- Ga2AlN3 (Cmc21), ion: Li, by: interstitial, directions: 1: HSE06 (on a learned potential's structures, which DFT didn't relax again where its forces were small, with any size correction from that potential's own relaxations, and in HSE06's lattice) HSE06 migration barrier of interstitial Li along the lowest-energy path 1.255 eV
- O'3-NaNiO<sub>2</sub>, ion: Li, by: interstitial, directions: 1: HSE06 (on a learned potential's structures, which DFT didn't relax again where its forces were small, with any size correction from that potential's own relaxations, and in HSE06's lattice) HSE06 migration barrier of interstitial Li along the lowest-energy path 0.634 eV